Computed values

| crystal | symmetry | system | theory | remark | result |
|---|---|---|---|---|---|
| Ba4LaS5 | I4/m | - | r²SCAN+rVV10 | - | mass per unit volume 4.59 g/cc; energy above the lowest-energy combination of other phases 32 meV per atom; atomization energy per atom 5.26 eV/atom; DOS(E_F) 0.26 per eV per atom |
| NiGa7Si8O28 | P1 | - | PBE0 | the magnetic order is undecided | net magnetization 0.07 μB/atom |
| KCdI3 | Pnma | - | HSE | - | cell volume per atom 38.8 Å^3/atom |
| PbTb2Te4 | Pnma | - | r²SCAN+rVV10 | - | ΔH_f -1.30 eV/atom |
| La2Co2Te | P63/mmc | - | r²SCAN | - | modulus of rigidity 30 GPa; Young's modulus of elasticity 77 GPa |
| V6GeSi | Pm-3 | (100) surface | r²SCAN | - | surface formation energy 2.36 J m-2 |
| PdHfTe2 | P21/c | - | r²SCAN+rVV10 | - | ΔH_f -0.80 eV/atom |
| Ga3O3N | Imm2 | (110) surface | r²SCAN | - | valence band maximum below the vacuum level 5.45 eV |